Calculated properties

## Cu15Mg8Ge8NbTe32 (space group No. 82)
r²SCAN+rVV10 results
bulk modulus K: 51 GPa

## Sc4C2S (space group No. 166)
r²SCAN+rVV10 results
bulk modulus K: 101 GPa

## Cu2VTi (space group No. 129)
r2SCAN meta-GGA results
bulk modulus K: 156 GPa

## Bi7Pd2Ba3 (space group No. 65)
r²SCAN+rVV10 results
bulk modulus K: 49 GPa

## Zr4BN2 (space group P4122)
r2SCAN meta-GGA results
bulk modulus K: 172 GPa

## OsSc3C4 (space group No. 71)
r²SCAN+rVV10 results
bulk modulus K: 208 GPa

## GaTi3C (space group No. 221)
r2SCAN meta-GGA results
bulk modulus K: 164 GPa

## CdAuAg3 (space group No. 11)
r2SCAN meta-GGA results
bulk modulus K: 106 GPa